DFT results

Compound	Space group	Method	Volume per atom [A^3/atom]
Ca2RuH6	Fm-3m	r²SCAN+D3(BJ)-ATM	10